According to DFT-PBEsol, AuAg3In8 (space group Pm-3m) has a bulk modulus B0 of 59 GPa.
At the WC level, InGa3N2As2 (space group Cmm2) shows an average DOS within approximately ±0.4 eV of the Fermi level of 0.132 states/eV per atom.